Relaxed structures from a DFT study of an N vacancy near the interface of Si3N4 on the polar faces of Al0.25Ga0.75N

They can include metastable forms and reference structures, such as a clean host or a free molecule. Learned potentials proposed many of the starting structures, and made any amorphous part.

A periodic cell (Al40Ga110H42N291Si100, charge -1), relaxed in HSE06:
583
Lattice="11.0371 11.4701 0 -11.9201 11.4701 0 -0.3003 -0.2072 23.7841" pbc="T T T"
H -4.158 10.318 0.022
H 7.213 10.385 0.06
N -1.246 1.204 0.54
N -1.716 12.65 0.462
N -0.407 18.078 0.505
N 0.004 6.604 0.587
N -2.759 15.861 0.645
N -2.319 4.398 0.705
N 2.141 8.899 0.832
N -0.909 9.669 0.83
N -7.165 11.052 0.804
N 4.394 11.098 0.832
N -4.93 13.441 0.808
N 6.57 13.452 0.836
N 3.376 14.206 0.826
N 0.304 14.974 0.795
N -5.827 16.499 0.761
N 5.641 16.508 0.773
N -1.34 21.144 0.842
N 0.749 3.506 0.898
N -3.179 7.372 0.936
N -6.237 8.037 0.926
N 5.257 8.041 0.906
N -8.088 14.165 0.883
N -3.607 18.835 0.913
N 1.683 20.364 0.853
N 3.1 5.795 0.967
N -4 10.415 1.013
N 7.503 10.426 1.037
N -10.27 11.879 0.991
N 1.215 11.88 0.978
N 2.651 17.279 0.967
Ga -3.17 13.953 1.222
Al -2.218 10.964 1.317
Al 9.274 10.965 1.339
Al -0.028 13.139 1.337
Ga 8.32 13.964 1.27
Ga -1.773 19.318 1.319
Al 0.422 1.665 1.411
Ga -0.542 4.857 1.429
Al 4.767 6.27 1.447
Ga 1.787 7.049 1.359
Ga -1.349 7.854 1.358
Al 0.853 10.182 1.414
Ga -5.374 11.735 1.431
Ga 2.954 12.37 1.401
Ga -6.226 14.66 1.402
Ga 5.239 14.663 1.38
Ga 2.124 15.562 1.44
Ga -0.973 16.321 1.356
Ga -4.079 17.037 1.427
Ga 1.332 18.514 1.361
Al 0.404 21.651 1.437
Ga 2.58 4.088 1.481
Ga -3.656 5.573 1.452
Ga -4.495 8.631 1.548
Ga 7.005 8.637 1.535
Ga -7.58 9.311 1.518
Ga 3.921 9.345 1.475
Ga 6.146 11.755 1.496
Ga -8.544 12.343 1.474
Al 4.315 17.736 1.459
N -2.248 10.935 3.236
N -3.127 13.983 3.244
N 0.374 1.751 3.314
N -2.675 2.517 3.276
N -0.514 4.842 3.336
N -1.38 7.842 3.31
N 0.864 10.069 3.323
N 9.245 10.934 3.257
N -0.087 13.227 3.258
N -0.959 16.311 3.281
N -1.812 19.305 3.287
N 0.429 21.542 3.345
N 2.582 4.054 3.424
N -3.654 5.549 3.376
N 4.832 6.329 3.369
N 1.735 7.111 3.364
N 6.958 8.61 3.448
N -7.58 9.317 3.439
N 3.905 9.32 3.41
N -5.388 11.673 3.38
N 6.108 11.681 3.424
N -8.417 12.419 3.413
N 3.062 12.429 3.367
N -6.252 14.792 3.363
N 5.221 14.796 3.351
N 2.125 15.527 3.394
N -4.09 17.014 3.355
N 4.381 17.801 3.379
N 1.286 18.582 3.366
N -4.532 8.615 3.458
Al 3.047 5.832 3.915
Ga -0.928 9.65 3.927
Ga -10.222 11.908 3.94
Ga 1.253 11.92 3.88
Ga -1.82 12.714 3.932
Ga -4.916 13.484 3.928
Ga 6.562 13.499 3.934
Ga 0.357 14.99 3.948
Ga -2.715 15.753 3.938
Al 2.593 17.298 3.908
Ga -1.363 21.106 3.934
Ga -1.372 1.24 3.956
Ga 0.811 3.521 3.982
Ga -2.277 4.29 3.962
Ga -0.029 6.609 3.992
Ga -3.153 7.342 3.982
Al -6.262 8.076 4.022
Al 5.223 8.08 4.001
Al 2.146 8.852 3.982
Ga -4.02 10.434 3.973
Ga 7.472 10.427 3.975
Ga -7.124 11.137 4.05
Ga 4.347 11.146 4.02
Ga -8.007 14.225 3.999
Ga 3.459 14.228 3.968
Al -5.825 16.527 3.97
Al 5.644 16.527 3.971
Ga -0.476 18.068 3.981
Ga -3.583 18.806 3.966
Al 1.699 20.316 4.005
N 3.007 5.845 5.844
N 2.554 17.315 5.84
N -1.371 1.232 5.903
N 0.784 3.548 5.932
N -2.225 4.306 5.906
N -5.373 5.049 5.856
N -0.03 6.56 5.94
N -3.147 7.363 5.915
N -6.285 8.132 5.899
N 5.201 8.13 5.881
N -9.31 8.849 5.905
N 2.167 8.852 5.885
N -0.945 9.656 5.876
N -4.056 10.458 5.925
N 7.436 10.453 5.925
N -10.215 11.93 5.909
N 1.251 11.936 5.865
N -1.825 12.701 5.888
N -4.929 13.432 5.906
N 6.551 13.441 5.902
N -8.016 14.223 5.941
N 3.45 14.227 5.913
N 0.328 15.018 5.907
N -2.668 15.772 5.895
N -5.806 16.516 5.858
N -0.473 18.025 5.936
N -3.577 18.827 5.906
N -1.373 21.115 5.885
N -7.104 11.13 5.999
N 4.37 11.132 5.971
Ga -2.71 2.503 6.506
Ga 2.578 4.056 6.525
Al -0.494 4.802 6.521
Ga -3.606 5.56 6.495
Ga -6.71 6.322 6.507
Ga 4.781 6.323 6.507
Al 1.726 7.093 6.476
Ga -1.368 7.877 6.519
Ga -4.503 8.648 6.507
Ga 6.985 8.641 6.49
Al -7.582 9.367 6.529
Al 3.9 9.367 6.497
Ga 0.833 10.152 6.521
Ga -2.268 10.922 6.538
Ga 9.228 10.918 6.533
Al -5.368 11.689 6.539
Al 6.11 11.688 6.503
Ga 3.01 12.439 6.533
Ga -0.056 13.21 6.538
Ga -3.156 13.973 6.512
Ga -6.245 14.736 6.54
Ga 5.222 14.735 6.516
Ga 2.123 15.524 6.505
Al -0.939 16.272 6.519
Ga -4.043 17.03 6.498
Al 1.279 18.562 6.488
Ga -1.803 19.34 6.531
Ga 0.396 1.742 6.562
Ga -10.639 10.144 6.552
Ga -8.457 12.439 6.577
N -2.714 2.506 8.441
N -0.489 4.785 8.412
N -3.652 5.554 8.428
N 1.725 7.088 8.362
N 6.957 8.63 8.434
N -7.556 9.337 8.419
N 3.929 9.331 8.384
N -5.382 11.698 8.445
N 6.1 11.694 8.403
N -0.932 16.266 8.419
N -4.092 17.035 8.44
N 1.281 18.569 8.38
N 0.43 1.711 8.528
N 2.621 4.015 8.485
N -6.659 6.321 8.465
N 4.835 6.324 8.467
N -1.382 7.914 8.455
N -4.537 8.633 8.45
N -10.623 10.196 8.52
N 0.841 10.196 8.491
N -2.273 10.923 8.49
N 9.235 10.924 8.478
N -8.487 12.482 8.539
N 2.98 12.477 8.494
N -0.028 13.178 8.51
N -3.162 13.984 8.459
N -6.284 14.77 8.502
N 5.183 14.764 8.47
N 2.162 15.483 8.468
N -1.814 19.382 8.476
Ga -2.281 4.31 9.026
Al -5.377 5.04 9.033
Ga -0.05 6.6 8.994
Ga -3.169 7.361 9.008
Al -6.26 8.092 9.025
Al 5.231 8.1 9.002
Ga 7.445 10.424 9.028
Ga 4.313 11.14 9.018
Ga 6.541 13.483 9.048
Ga -2.723 15.792 9.036
Ga -0.48 18.075 9.03
Ga -3.602 18.837 9.02
Ga -1.379 1.248 9.095
Ga 0.853 3.527 9.133
Ga 3.032 5.822 9.082
Ga -9.323 8.86 9.11
Ga 2.154 8.858 9.059
Ga -4.056 10.415 9.087
Ga -7.165 11.14 9.078
Al 1.276 11.93 9.133
Ga -1.831 12.713 9.103
Ga -4.938 13.482 9.1
Al -8.016 14.241 9.119
Al 3.45 14.233 9.077
Ga 0.398 14.99 9.125
Al -5.811 16.518 9.066
Ga 2.576 17.287 9.084
Ga -0.924 9.692 9.165
Al -10.196 11.93 9.168
Ga -1.349 21.167 9.182
N -5.359 5.009 10.919
N -0.05 6.631 10.906
N -3.149 7.377 10.913
N -6.279 8.085 10.91
N 5.234 8.114 10.892
N -3.582 18.876 10.945
N -1.393 1.315 11.033
N -2.291 4.302 10.951
N 2.982 5.861 11.026
N 2.178 8.8 11.006
N 7.468 10.44 10.976
N -7.211 11.055 11.021
N 4.28 11.058 10.957
N 1.249 11.93 11.045
N 6.595 13.469 11.004
N 3.453 14.239 10.973
N -8.009 14.257 11.023
N -2.734 15.811 10.964
N -5.793 16.502 10.969
N 2.514 17.315 11.03
N -0.467 18.119 10.955
N 0.836 3.516 11.13
N -9.303 8.81 11.076
N -4.06 10.419 11.053
N -10.232 11.931 11.083
N -1.853 12.775 11.051
N -4.883 13.476 11.071
N 0.371 14.973 11.126
N -0.936 9.747 11.175
N -1.345 21.229 11.192
Ga -0.521 4.863 11.523
Ga 6.991 8.651 11.494
Al 3.918 9.285 11.546
Ga 6.048 11.661 11.488
Ga -0.955 16.343 11.539
Al 0.367 1.728 11.643
Al -2.701 2.567 11.567
Ga -3.627 5.611 11.569
Ga -6.703 6.268 11.55
Ga 4.789 6.327 11.574
Al 1.637 7.069 11.59
Ga -1.394 7.893 11.591
Ga -4.507 8.592 11.555
Al -7.558 9.266 11.6
Ga -5.458 11.661 11.605
Al -0.078 13.175 11.632
Al -3.131 14.068 11.581
Ga 5.223 14.709 11.585
Ga -4.062 17.12 11.607
Ga -1.814 19.389 11.614
Ga -2.347 11.024 11.728
Ga 9.172 11.045 11.719
Ga 3.04 12.434 11.664
Ga -8.451 12.45 11.722
Ga -6.249 14.727 11.652
Al 1.223 18.548 11.677
Ga 2.616 4.09 11.807
Ga 0.931 10.118 11.794
Ga 2.163 15.528 11.773
Ga -10.525 10.131 11.869
H 0.251 1.538 13.222
H 3.344 12.54 13.232
H -0.154 12.942 13.212
N 5.876 11.484 13.343
H -8.29 12.61 13.291
N -2.608 2.862 13.392
N -0.726 5.158 13.444
N -6.48 6.082 13.446
N 1.315 7.125 13.435
N -4.528 8.244 13.428
N -5.797 11.599 13.444
N -2.969 14.451 13.38
N -3.435 5.717 13.485
N 5.061 6.245 13.467
N -1.534 7.776 13.477
N -7.435 8.681 13.546
N 7.035 8.667 13.49
N 4.036 8.753 13.463
N -1.147 16.7 13.464
N -3.852 17.352 13.538
N 0.937 18.638 13.547
N -1.915 19.344 13.512
N 1.59 9.825 13.63
N 2.524 15.731 13.644
N 2.971 4.381 13.681
N 8.609 11.359 13.727
N 5.181 14.591 13.65
N -9.892 9.854 13.816
N -2.874 11.463 13.802
N -6.326 14.702 13.799
Si -2.37 4.499 13.924
H -0.048 4.508 13.871
H -7.221 9.605 13.949
H 4.109 9.677 13.91
H 6.143 14.884 13.855
H -0.489 16.026 13.892
Si -3.127 7.366 13.991
Si -6.016 7.595 14.027
H -5.351 14.963 13.985
Si -2.79 16.086 13.95
Si -0.259 6.812 14.105
Si 2.34 8.307 14.128
Si 7.056 10.474 14.079
Si -0.666 18.333 14.129
Si -3.499 18.998 14.076
Si 5.417 7.764 14.18
Si 4.125 16.09 14.209
Si -7.357 16.256 14.234
H 0.531 2.686 14.344
H -2.147 10.943 14.314
H 9.377 10.931 14.295
Si 5.336 12.807 14.338
H 0.045 14.103 14.265
Si 1.927 19.826 14.316
Si -4.506 11.236 14.501
Si -6.226 12.92 14.512
Si 8.381 13.068 14.562
Si -3.006 13.208 14.566
N 0.582 3.438 15.037
N 0.139 14.849 14.963
Si 1.248 10.537 15.095
Si -10.525 10.654 15.12
Si 1.75 15.364 15.113
Si 2.179 4.046 15.178
N -4.577 12.894 15.18
N 6.824 13.004 15.3
N 1.275 12.207 15.428
N -10.33 12.329 15.386
N -1.196 22.168 15.519
N -2.286 4.308 15.596
N -0.418 10.466 15.646
N -2.706 15.708 15.593
N -1.354 1.83 15.714
N -5.83 7.662 15.733
N -3.076 7.829 15.687
N 4.455 12.068 15.681
N -1.679 13.203 15.688
N 2.947 14.23 15.694
N -3.486 19.42 15.75
N 2.748 7.886 15.778
N 5.62 7.861 15.798
N -4.923 10.197 15.764
N 6.861 10.371 15.768
N -7.238 12.056 15.765
N -8.579 14.379 15.807
N -0.416 6.798 15.869
N 4.282 16.298 15.95
N -0.862 18.253 15.868
Si -0.864 3.466 16.014
N 4.577 5.118 15.954
Si -1.261 14.852 15.997
N 2.332 19.509 16.003
Si -0.047 0.849 16.125
Si -0.377 12.165 16.132
Si 2.794 12.635 16.108
H -2.407 5.132 16.167
Si -8.851 12.775 16.16
N 1.94 5.381 16.268
Si -4.487 8.597 16.266
Si 6.936 8.711 16.341
H -2.864 16.448 16.266
N 1.502 16.704 16.251
Si 6.173 11.856 16.441
Si 3.385 6.365 16.484
Si -1.726 7.586 16.716
Si -7.139 7.927 16.733
Si -6.259 10.898 16.738
Si 2.571 9.319 16.797
N -10.179 10.053 16.751
Si 4.098 14.802 16.835
Si -2.146 19.077 16.758
Si -7.546 15.125 16.944
H -5.636 13.759 16.972
Si 0.031 17.197 16.986
Si 0.479 5.789 17.059
Si 2.995 16.838 17.067
Si -0.795 21.699 17.139
N -7.268 9.592 17.336
Si -0.268 10.157 17.326
Si -8.987 9.162 17.45
H 6.221 14.315 17.443
N -0.872 15.658 17.433
N -0.43 4.216 17.471
H -4.711 6.071 17.644
N 5.323 13.848 17.562
N -6.373 14.024 17.625
N -1.344 8.935 17.726
H -5.186 17.618 17.715
N -0.613 11.802 17.844
N -9.291 12.805 17.813
N 2.478 12.784 17.78
N -1.576 20.396 17.789
N -0.091 0.358 17.851
N -2.116 6.421 17.918
N 1.313 9.893 17.883
N -2.575 17.904 17.931
N 3.597 18.168 17.942
N -4.475 8.79 17.983
N 7.199 8.956 18.013
N -5.199 11.642 17.991
N 6.756 11.859 18.1
H -9.916 12.069 18.104
N 3.069 15.448 18.07
N 3.334 4.032 18.246
N 3.768 6.684 18.158
H 2.267 11.933 18.275
N 0.131 18.186 18.42
N 0.56 6.771 18.534
Si -3.595 5.987 18.602
Si 3.645 8.321 18.718
Si -4.236 10.404 18.699
H -3.312 13.612 18.713
Si -4.062 17.516 18.666
Si 7.554 10.486 18.765
H 8.266 13.514 18.753
Si 2.311 14.13 18.837
Si -1.493 3.885 18.874
Si -9.299 14.116 18.887
Si -1.913 15.349 18.857
N -1.807 2.204 19.021
Si -6.137 12.777 18.983
Si 5.563 12.819 19.045
N -2.331 13.68 18.95
N -3.215 4.407 19.14
Si -0.972 6.502 19.233
N -9.39 8.816 19.184
Si -1.601 12.148 19.237
N -3.639 15.925 19.174
Si -1.384 17.949 19.197
Si -1.01 0.719 19.311
Si 3.792 5.326 19.255
N -2.638 10.714 19.28
Si -1.613 9.255 19.394
N 9.146 10.702 19.382
Si -5.033 8.116 19.542
Si 6.581 8.326 19.504
Si -1.747 20.751 19.497
Si 1.376 10.01 19.631
N 0.831 14.431 19.745
Si 3.791 17.728 19.669
N 2.305 8.545 19.817
N 4.937 8.529 19.776
N -6.985 11.365 19.821
N 4.675 11.526 19.753
Si 1.129 18.694 19.771
N 1.211 2.9 19.876
N -0.668 4.941 19.947
N -1.029 16.411 19.893
Si 1.529 7.077 20.047
N -6.604 16.188 20
N 4.922 16.364 20.044
N -4.054 6.83 20.067
N -6.632 7.916 20.117
N -8.128 13.686 20.055
N 3.279 13.687 20.146
N 2.086 17.29 20.088
N -4.501 18.43 20.106
N -2.027 19.218 20.137
N 2.34 5.558 20.234
N -1.685 7.745 20.165
N -4.894 9.744 20.157
N -0.223 9.861 20.166
N 6.882 9.903 20.234
Si -4.884 15.474 20.244
Si -4.445 4.124 20.305
N 1.686 11.637 20.266
N -5.498 13.843 20.256
N 5.94 14.011 20.251
N -9.798 11.734 20.403
Si 0.649 16.052 20.408
Si 0.941 4.507 20.517
Si -9.76 10.011 20.453
N -0.445 21.298 20.514
Si -6.722 9.713 20.663
Si 5.05 10.05 20.707
Si -8.175 12.117 20.711
Si -6.995 14.668 20.727
Si 4.391 14.795 20.65
H -0.439 10.611 20.825
Si 3.335 11.926 20.79
Si 0.717 12.972 20.834
Si 1.138 1.533 20.994
N -0.943 12.359 20.961
H -0.814 22.111 21.021
N -0.452 0.897 21.081
Si -2.865 7.332 21.319
Si -3.215 18.847 21.31
H 0.133 8.201 21.435
N 0.244 18.786 21.387
H -0.286 19.657 21.363
N 0.566 7.285 21.532
N 3.526 10.228 21.546
N -8.348 9.853 21.551
Si -4.252 10.068 21.756
Si 7.482 10.132 21.839
N -4.167 4.345 22.046
N -3.553 11.705 22.017
N -4.613 15.779 21.988
N 8.055 11.788 22.064
N 0.306 16.24 22.13
N 0.644 4.777 22.23
N -3.346 8.705 22.17
N -2.393 17.46 22.177
N -3.561 20.211 22.229
N -2.02 6.009 22.257
H 5.392 6.095 22.348
N -5.964 10.123 22.267
H -4.357 12.277 22.29
Si -2.108 12.685 22.339
N 1.209 13.702 22.348
N -7.385 15.027 22.345
N 4.03 15.184 22.292
Si -1.604 1.261 22.434
N -1.39 3.012 22.441
H -6.008 6.188 22.415
N 5.831 10.288 22.372
H 7.228 12.265 22.43
N -7.878 12.362 22.383
N 3.721 12.492 22.407
N -1.844 14.463 22.354
N 1.667 2.28 22.461
Si -0.62 17.659 22.459
Si -0.279 6.187 22.569
Si -2.989 15.841 22.645
Si -2.565 4.38 22.715
Si -7.431 10.786 22.841
Si -0.087 14.758 22.845
Si -6.173 16.203 22.791
Si 5.294 16.255 22.799
Si 4.302 10.951 22.877
Si 2.972 13.909 22.871
Si 0.339 3.312 22.967
Si -8.513 13.837 22.955
H 1.907 8.703 23.595
H -1.254 9.439 23.593
H 1.456 20.154 23.618
H -1.708 20.915 23.604
H -3.527 7.323 23.71
H -6.509 7.883 23.691
H 4.984 7.881 23.671
H -3.943 18.804 23.688
